DFT results

At the rev-vdW-DF2//r2SCAN+rVV10 level, the reaction O-H* + TaCl5 → O-TaCl4* + HCl (first ligand exchange) on hydroxylated α-Al₂O₃(0001) with 15.3 bridging OH/nm² (cell cross-section 1.37 nm² parallel to the surface) (remark: r2SCAN+rVV10 missed its lab check on barriers; a lower path may exist; the path ends above the lowest product, and the step's own rise may be far lower) shows a ΔE‡_overall, largest rise from any state to a subsequent one, desorption step included of 0.89 eV.